Computed values

Formula; Symmetry; System; Theory; V/N [Å^3/atom]
MoMn4Ti; F-43m; -; AM05; 12.0
GaAl2P3; Immm; -; r²SCAN; 16.3
Ga5PtRu4; P4/mmm; -; HSE06; 13.6
MgK2Rb2P2; R-3m; -; PBEsol+D3; 36.8
CsInMo2O8; P-3m1; +1.2% uniaxial strain along [11-20]; HSE06; 20.8
Ga3B3As4Sb2; P3m1; -; GAM; 20.7
Zn4Ni8Ti2ScZr; I4/mmm; -; PBEsol; 12.8
BiAgSrBa; F-43m; -2% biaxial strain in the (111) plane; PET-OMAD-S (machine-learned potential); 32.7